CsCeS₂ [R-3m] by HSE06 (remark: doubtful) -> calculated largest eigenvalue gap in the neighborhood of the Fermi level 2.378 eV
orthorhombic ZnGeN2 [Pna21] by B3PW91 -> calculated largest eigenvalue gap in the neighborhood of the Fermi level 3.586 eV, calculated highest occupied to lowest unoccupied eigenvalue gap 3.586 eV; vs measured: band gap = 3.2 eV
LN-type ZnSnO₃, Ni replacing Sn, site fraction 1/8 by HSE06 -> calculated largest eigenvalue gap in the neighborhood of the Fermi level 2.418 eV, calculated highest occupied to lowest unoccupied eigenvalue gap 2.418 eV; vs measured: undoped ZnSnO3 (R3c): band gap = 3.4 eV
Na₂SVO₄F₃ [P-1], neutral O vacancy (site 4 of 4), 44-atom supercell by HSE06 (remark: doubtful) -> calculated largest eigenvalue gap in the neighborhood of the Fermi level 3.194 eV
SiO₂ [C2/m], Se replacing O (site 2 of 8), site fraction 1/24 by DD-RSH-CAM -> calculated largest eigenvalue gap in the neighborhood of the Fermi level 8.464 eV, calculated highest occupied to lowest unoccupied eigenvalue gap 8.464 eV; vs measured: undoped SiO2 (amorphous, fused silica): band gap = 9.0 eV (298 K)
PdSe₆Cl₂ [P2₁/c], Sb replacing Se (site 1 of 3), site fraction 1/24 by DD-r2SCANH -> calculated largest eigenvalue gap in the neighborhood of the Fermi level 1.537 eV, calculated highest occupied to lowest unoccupied eigenvalue gap 1.537 eV, net spin magnetization integrated over the cell 1 μ_B, largest single-site spin moment (m_max) 0.369 μ_B
MgZn₇O₈ [I-4m2], Al replacing Zn (site 2 of 2), site fraction 1/14 by r²SCAN -> calculated largest eigenvalue gap in the neighborhood of the Fermi level 1.511 eV, calculated highest occupied to lowest unoccupied eigenvalue gap 0.000 eV
CaLa₂HfO₆ [R3], vanadium replacing Hf, site fraction 1/4 by HSE06 -> calculated largest eigenvalue gap in the neighborhood of the Fermi level 2.935 eV, calculated highest occupied to lowest unoccupied eigenvalue gap 2.935 eV, net spin magnetization integrated over the cell 1 μ_B, largest single-site spin moment (m_max) 0.841 μ_B